Computed values

Crystal; Symmetry; Functional; Bulk elastic modulus [GPa]
Mg4Te3Se; P-43m; DFT-LDA; 41